Calculated properties

CaMg8 [I4/mmm, #139], hydrogen at an interstitial site (H(i)) by r²SCAN → binding energy of one added H atom 0.15 eV, volume that one added H atom takes up 4.0 Å³, change of the cell's net moment with one H atom added 0.00 μB
Pd3Te4 [C2/m, #12], hydrogen at an interstitial site (H(i)) by r²SCAN → binding energy of one added H atom -0.79 eV, volume that one added H atom takes up 5.9 Å³, change of the cell's net moment with one H atom added 0.00 μB
HgSb2 [P-3m1], interstitial H by r²SCAN+rVV10 → binding energy of one added H atom -0.78 eV, volume that one added H atom takes up 10.3 Å³, change of the cell's net moment with one H atom added 0.00 μB
Ni3Si4 [R-3m, #166], hydrogen at an interstitial site (H(i)) by r²SCAN → binding energy of one added H atom -0.66 eV, volume that one added H atom takes up 2.2 Å³, change of the cell's net moment with one H atom added 0.00 μB
HoPdSn [P-62m, #189], hydrogen at an interstitial site (H(i)) by r²SCAN (remark: 4f moments left out) → binding energy of one added H atom 0.61 eV, volume that one added H atom takes up 1.9 Å³, change of the cell's net moment with one H atom added 0.00 μB
LiGdCu4 [F-43m, #216], hydrogen at an interstitial site (H(i)) by r²SCAN → binding energy of one added H atom 0.15 eV, volume that one added H atom takes up 3.4 Å³
ordered Ge0.1875Si0.8125 [P1, #1], hydrogen at an interstitial site (H(i)) by r²SCAN (remark: may include the filling of a band) → binding energy of one added H atom -1.68 eV
W5N6 [P6_3/mcm, #193], hydrogen at an interstitial site (H(i)) by r²SCAN → binding energy of one added H atom -1.51 eV, volume that one added H atom takes up 2.2 Å³, change of the cell's net moment with one H atom added 0.00 μB
Mg3Rh4As [Im-3m], interstitial H by r²SCAN → binding energy of one added H atom -0.14 eV, volume that one added H atom takes up 5.6 Å³, change of the cell's net moment with one H atom added 0.00 μB
ScHf4N5 [R-3m], interstitial H by r²SCAN → binding energy of one added H atom -1.44 eV, volume that one added H atom takes up 3.3 Å³, change of the cell's net moment with one H atom added 0.00 μB
Mg3MoO6 [R3, #146], hydrogen at an interstitial site (H(i)) by r²SCAN → binding energy of one added H atom -0.34 eV, volume that one added H atom takes up 4.0 Å³, change of the cell's net moment with one H atom added 1 μB
Y2Co3Al9 [Cmcm, #63], hydrogen at an interstitial site (H(i)) by r²SCAN → binding energy of one added H atom 0.39 eV, volume that one added H atom takes up 0.7 Å³, change of the cell's net moment with one H atom added 0.00 μB